HSE06+rVV10 on r2SCAN+rVV10 geometries run on single Y atom on Te-deficient freestanding monolayer 1H-MoTe2, one Te atom removed from the top surface (remark: the same calculation in r2SCAN+rVV10 missed its lab check; the highest hop lies on one face, not in the crossing) finished: saddle-point energy for permeation relative to the free atom = -1.89 eV, energy at the through-sheet saddle point with respect to an adatom on the defect-free sheet = 0.12 eV